r2SCAN run on non-crystalline InGaZnO₄, O atom (neighbours Ga at 1.85 Å (which has 4 O), Zn at 2.04 Å (5 O), In at 2.22 Å (5 O), Zn at 2.37 Å (5 O); 3.62 Å from the defect) at an O vacancy holding one H (charge -1; as H on metal; the missing O was bonded to 3 In and 1 Zn; nearest metals Zn at 1.7 Å, In at 2.0 Å, In at 2.3 Å, In at 2.3 Å and Zn at 3.0 Å) (remark: not checked against measurements; a learned potential made the glass; it may ionize in a larger cell; metals trap two of the electrons, and in HSE06 such forms are almost never as stable as charge +1; without the cell's charged background, about 0.2 eV higher per unit of positive charge; with the core hole its sign may differ) finished: initial-state ΔBE(O 1s) vs. the O mean in the defect-free film = -0.29 eV, defect-induced initial-state shift in the O 1s binding energy of the same atom = -0.24 eV